Simulation summary

MACE-MPA-0 (machine-learned potential) predicts that Zr<sub>2</sub>Cu(110) surface (#139) (thickness t = 9.0 Å) has a γ<sub>surf</sub> of 1.59 J/m2.
EAM (force field) predicts that the (100) surface of NiCu2 (Immm) (6.2 Å film) has a γ<sub>surf</sub> of 1.82 J/m2.